DFT results

formula & space group & case & theory & theoretical E$_{gap}$ [eV] \\
\hline
CuGaW2O8 & P2 & - & DFT-HSE06 & 1.37 \\
M-type LuO$_{4}$Ta & - & -1.5% biaxial strain in the (010) plane, other dimensions held & DFT-PBE & 4.03 \\